A-La2O3, complex formed by a vacant oxygen site and a vacant oxygen site, charge -2, spin 1, on the O site with 6 La at a mean 2.73 Å and the O site with 4 La at a mean 2.39 Å, about Cs symmetry, nucleus: La with 6 O at 2.38 to 2.85 Å, 3.69 Å from the atom with the most spin
functional: r²SCAN on HSE06 geometries
remark: hardly checked against measurements for such a metal; the orbital term is left out, and may be large; the isotropic part lacks core polarization
isotropic HFCC for lanthanum-139: -30.0 MHz
lanthanum-139 axial hyperfine parameter b (with A∥ = a + 2b): 3.90 MHz